Compound, Space group, Theory, Volume [Å³ per atom]
Zr3SnO8, P-43m, GGA-PBEsol, 11.0